First-principles data

single Cu adatom on the Co(0001) surface whose outermost layer is one-quarter Sb | transition-state theory on RPBE (remark: not checked against measurements; the added element's arrangement is assumed) | surface-diffusion hop rate per path, lowest-barrier direction, 25 °C 1.4e+07 s⁻¹ | surface-diffusion hop rate per path, lowest-barrier direction, 100 °C 1.5e+08 s⁻¹ | surface-diffusion hop rate per path, lowest-barrier direction, 250 °C 2.2e+09 s⁻¹ | surface-diffusion hop rate per path, lowest-barrier direction, 400 °C 9.7e+09 s⁻¹
single Cu adatom on the Ta(110) surface whose outermost layer is one-quarter Ga | transition-state theory on RPBE with r2SCAN+rVV10's prefactor (remark: not checked against measurements; the added element's arrangement is assumed) | surface-diffusion hop rate per path, lowest-barrier direction, 25 °C 310000 s⁻¹ | surface-diffusion hop rate per path, lowest-barrier direction, 100 °C 8.1e+06 s⁻¹ | surface-diffusion hop rate per path, lowest-barrier direction, 250 °C 3.3e+08 s⁻¹ | surface-diffusion hop rate per path, lowest-barrier direction, 400 °C 2.6e+09 s⁻¹
P adatom on Cu(100) | transition-state theory on PBEsol with r2SCAN+rVV10's prefactor (remark: the same calculation in r2SCAN+rVV10 missed its lab check on barriers) | surface-diffusion hop rate per path, lowest-barrier direction, 25 °C 8.2e-08 s⁻¹ | surface-diffusion hop rate per path, lowest-barrier direction, 100 °C 0.00082 s⁻¹ | surface-diffusion hop rate per path, lowest-barrier direction, 250 °C 30 s⁻¹ | surface-diffusion hop rate per path, lowest-barrier direction, 400 °C 9900 s⁻¹
Ti(0001) with a single Ti adatom | transition-state theory on PBEsol (remark: the same calculation in r2SCAN+rVV10 missed its lab check on barriers; the program warned about an electronic state) | surface-diffusion hop rate per path, lowest-barrier direction, 25 °C 2.1e+10 s⁻¹ | surface-diffusion hop rate per path, lowest-barrier direction, 100 °C 4.8e+10 s⁻¹
one oxygen atom adsorbed on the bare (0001) face of β-phase Si3N4 | transition-state theory on PBEsol with r2SCAN+rVV10's prefactor (remark: the same calculation in r2SCAN+rVV10 missed its lab check on barriers; the surface is metastable, as it has a lower form) | surface-diffusion hop rate per path, lowest-barrier direction, 25 °C 7.2e-12 s⁻¹ | surface-diffusion hop rate per path, lowest-barrier direction, 100 °C 5e-07 s⁻¹ | surface-diffusion hop rate per path, lowest-barrier direction, 250 °C 0.17 s⁻¹ | surface-diffusion hop rate per path, lowest-barrier direction, 400 °C 190 s⁻¹
a single Cu adatom on Ru(0001) with Mn in a quarter of its top layer | transition-state theory on RPBE with PBEsol's prefactor (remark: not checked against measurements; the added element's arrangement is assumed) | surface-diffusion hop rate per path, lowest-barrier direction, 25 °C 1.5e+08 s⁻¹ | surface-diffusion hop rate per path, lowest-barrier direction, 100 °C 1e+09 s⁻¹ | surface-diffusion hop rate per path, lowest-barrier direction, 250 °C 9.1e+09 s⁻¹ | surface-diffusion hop rate per path, lowest-barrier direction, 400 °C 3e+10 s⁻¹
single Pb adatom on one-layer MoS2 | transition-state theory on HSE06//r2SCAN+rVV10 (remark: the same calculation in r2SCAN+rVV10 missed its lab check on barriers; the prefactor is assumed, and may be tenfold off) | surface-diffusion hop rate per path, lowest-barrier direction, 25 °C 2e+10 s⁻¹ | surface-diffusion hop rate per path, lowest-barrier direction, 100 °C 7.8e+10 s⁻¹ | surface-diffusion hop rate per path, lowest-barrier direction, 250 °C 4.1e+11 s⁻¹
single Cu adatom on a coherently strained Ag bilayer on a substrate of W(110) | transition-state theory on PBEsol with r2SCAN+rVV10's prefactor (remark: not checked against measurements; the added element's arrangement is assumed) | surface-diffusion hop rate per path, lowest-barrier direction, 25 °C 3.4e+06 s⁻¹ | surface-diffusion hop rate per path, lowest-barrier direction, 100 °C 5.4e+07 s⁻¹ | surface-diffusion hop rate per path, lowest-barrier direction, 250 °C 1.2e+09 s⁻¹ | surface-diffusion hop rate per path, lowest-barrier direction, 400 °C 6.9e+09 s⁻¹
a single F adatom on bare AlN(10-10) | transition-state theory on rev-vdW-DF2 with r2SCAN+rVV10's prefactor (remark: the same calculation in r2SCAN+rVV10 missed its lab check on barriers; the prefactor is assumed, and may be tenfold off) | surface-diffusion hop rate per path, lowest-barrier direction, 25 °C 1.1e+07 s⁻¹ | surface-diffusion hop rate per path, lowest-barrier direction, 100 °C 2.1e+08 s⁻¹ | surface-diffusion hop rate per path, lowest-barrier direction, 250 °C 6.1e+09 s⁻¹ | surface-diffusion hop rate per path, lowest-barrier direction, 400 °C 4e+10 s⁻¹
Mn adatom on Ni(111) | transition-state theory on r2SCAN+rVV10 with RPBE's prefactor (remark: this method missed its lab check on barriers; only a scale, as the barrier is under 3 kT) | surface-diffusion hop rate per path, lowest-barrier direction, 25 °C 9.5e+10 s⁻¹ | surface-diffusion hop rate per path, lowest-barrier direction, 100 °C 1.7e+11 s⁻¹ | surface-diffusion hop rate per path, lowest-barrier direction, 250 °C 3.3e+11 s⁻¹ | surface-diffusion hop rate per path, lowest-barrier direction, 400 °C 4.8e+11 s⁻¹
single Cu adatom on one layer of pseudomorphic Pt on Ir(111) | transition-state theory on RPBE with r2SCAN+rVV10's prefactor (remark: not checked against measurements; the added element's arrangement is assumed; only a scale, as the barrier is under 3 kT) | surface-diffusion hop rate per path, lowest-barrier direction, 400 °C 2.1e+11 s⁻¹
single Rh adatom on Rh(111) with 25% of the surface-layer atoms replaced by Mo | transition-state theory on RPBE with PBEsol's prefactor (remark: not checked against measurements; the program warned about an electronic state; the added element's arrangement is assumed) | surface-diffusion hop rate per path, lowest-barrier direction, 25 °C 0.0088 s⁻¹ | surface-diffusion hop rate per path, lowest-barrier direction, 100 °C 7.0 s⁻¹ | surface-diffusion hop rate per path, lowest-barrier direction, 250 °C 14000 s⁻¹ | surface-diffusion hop rate per path, lowest-barrier direction, 400 °C 960000 s⁻¹